When the band of the scissor of SiH2 bonded to two O (one mode per cell) at the reacting site after the step O-SiH3* + H2O → O-SiH2(OH)* + H2 (earlier: SiH3(NiPr2) binds at O-H and loses NiPr2 as HNiPr2) on α-cristobalite SiO2(101) with 4.9 single silanols per nm² (1.6 nm² cell) is calculated with r2SCAN+rVV10 (remark: not checked against measurements; the product may have lower forms), the infrared intensity (per cell, field normal to the surface) is 56 km/mol. We ran DFT (PBEsol) on the band of the rock of SiH3 bonded to Ge (2 modes per cell) at the reacting site after the step SiH4(g) → SiH3* + H* (at neighbouring atoms of two dimers in one row (bare Si and bare Ge)) on silicon (001) (clean, 2x1 reconstruction) (2.4 nm² cell) (remark: not checked against measurements; the product may have lower forms) and found that its infrared intensity (per cell, field normal to the surface) is 0.3 km/mol.